compound; symmetry; functional; result
Ba₈AgAu₃; R-3m; r²SCAN+rVV10; "exfoliation energy per unit area 29.4 meV Å⁻²; exfoliation energy per atom 190 meV/atom; monolayer density of states at the Fermi level 0.61 per eV per atom; single-layer work function Φ 2.62 eV; monolayer thickness between outermost atomic centers 3.44 angstrom"
C₇H₇ClCoN₂O₄; C2/c; r²SCAN+rVV10; "exfoliation energy per unit area 29.8 meV Å⁻²; exfoliation energy per atom 37 meV/atom; monolayer ionization potential 2.98 eV; electron affinity E_EA of the free-standing monolayer 1.34 eV; monolayer total magnetic moment 3 μB per formula unit"